otherwise hydrogen-terminated Si(001) 2x1 surface with rebonded SB-type steps, reaction H2S(g) → SH* + H* (dissociative adsorption) at two neighbouring rebonded atoms at a step's foot (bare Si and bare Si), 4.73 nm² cell; transition-state theory on RPBE//r2SCAN+rVV10 (remark: r2SCAN+rVV10 missed its lab check on barriers; a lower path may exist; the saddle may be that of another motion); log10 r (r in s⁻¹ per free site), from the gas phase at 1 Torr and 1000 °C 3.8
amorphous SiO2 with a surface OH density of 4.1 nm⁻², etch step (*O)SiF3 + HBr(g) → *OH + SiBrF3(g) (HBr breaking the last Si-O back bond; once the site has reacted with 2 HF), at the Si that starts bonded to F at 1.56, F at 1.57, F at 1.57 and O at 1.60 Å, whose 1.60 Å bond breaks, 1.45 nm² cell; transition-state theory on RPBE//r2SCAN+rVV10 (remark: r2SCAN+rVV10 missed its lab check on barriers; a lower path may exist; one patch of a glass that a learned potential made; one site of one small amorphous model; the surface is metastable, as it has a lower form); log₁₀ of the barrier-crossing rate (s⁻¹ per free site) from the gas phase at 25 °C and 1 Torr -20.0; log₁₀ of the barrier-crossing rate (s⁻¹ per free site) from the gas phase at 250 °C and 1 Torr -10.6; log₁₀ of the barrier-crossing rate (s⁻¹ per free site) from the gas phase at 600 °C and 1 Torr -5.5
Si(001)-(2×1)-H surface, reaction SiHCl3(g) + H* → SiHCl2* + HCl(g) (exchange with a surface group; the two bonds swap partners) at a surface Ge atom next to Ge, 2.36 nm² cell; transition-state theory on r2SCAN+rVV10 (remark: not checked against measurements); log10 r (r in s⁻¹ per free site), from the gas phase at 1 Torr and 400 °C -9.5; log10 r (r in s⁻¹ per free site), from the gas phase at 1 Torr and 600 °C -6.7; log10 r (r in s⁻¹ per free site), from the gas phase at 1 Torr and 800 °C -4.9; log10 r (r in s⁻¹ per free site), from the gas phase at 1 Torr and 1000 °C -3.7; lg(k/s⁻¹), adsorbed state → TS, at 400 °C -0.3; lg(k/s⁻¹), adsorbed state → TS, at 600 °C 2.7